Computed values

formula; space group; theory; linear dichroism in F K-edge XAS [Mb]; energy of the first F K-edge peak below the conduction band minimum (BSE) [eV]
Cs3YF6; I4/mmm; BSE on r²SCAN; 0.68; 1.3
β-KrF2; -; BSE on r²SCAN; 4.98; 5.9
Te2O3F2; P-1; BSE on r²SCAN; 5.52; 2.2
SrHF3; Pnma; BSE on r²SCAN; 1.83; 2.4